Cd4SnGeSi2N8 (P1, No. 1) by HSE06@PBE => calculated band gap 2.18 eV
Mo4Se5Te3 (Pm, No. 6) by r2SCAN+D3(BJ)-ATM => mean atomic volume 22.8 A^3/atom
NaCuH2O2 (Pm, No. 6) by PBE+D4 => calculated lowest direct band-gap energy E_dir 1.260 eV
scandium aluminum nitride (ScAlN2) (P3m1, No. 156) by PBEsol => mean atomic volume 12.2 A^3/atom